DFT results

According to r2SCAN, BiHf2 (C2/m, monoclinic) has a permittivity at 633 nm (ε1) of 10 and a permittivity at 633 nm (ε2) of 28. At the r2SCAN level, CoHfSi (P4/nmm, tetragonal) shows a reflectance (450 nm) of 38 %, a reflectance (550 nm) of 52 %, a reflectance (633 nm) of 62 % and a reflectance (650 nm) of 64 %. According to r2SCAN, Ti6Sn2As (P-62m) has a states at the Fermi level of 0.55 per eV per atom. At the r2SCAN+U+rVV10 level, KMgMnCl5 (C2/c) shows a mean spins with what they induce (Mn) of 5 μB. According to r2SCAN, Al6FeGe2 (P-62m, hexagonal) has a largest spin moment within a sphere of 1.01 μB. At the r2SCAN level, AlCa2Si3 (Imm2, orthorhombic) shows an interband ε2 (0.5 eV) of 24, an interband ε2 (0.75 eV) of 26, an interband ε2 (1 eV) of 27, an interband ε2 (1.25 eV) of 25, an interband ε2 (1.5 eV) of 16 and an interband ε2 (2 eV) of 10. According to r2SCAN, Sc2Tl3SbS6 (C2/m, monoclinic) has an energy of formation of -1.19 eV per atom. According to r2SCAN, PdLiF4 (P2_1/c, monoclinic) has an electron density of states mass of 9.0 m_e, an effective density of conduction states at 300 K of 6.7e+20 per cm³, a distance to the next conduction band of its spin of 0.00 eV, a hole mass of 19 m_e, a hole density of states mass of 17 m_e and an effective density of valence states at 300 K of 1.8e+21 per cm³.